crystal  case  theory  remark  quadrupole coupling C_Q of ¹⁷O [MHz]
amorphous InGaZnO4 of low density (5.53 g/cm³)  O atom (bonded to 3 In; 3.75 Å from the defect) at an O vacancy (charge +2; the missing O was bonded to 2 In and 1 Zn; nearest metals Zn at 2.8 Å, In at 2.9 Å, Zn at 3.2 Å, In at 3.3 Å and Ga at 3.6 Å)  LAK on r2SCAN geometries  such values missed their lab check; a learned potential made the glass  4.00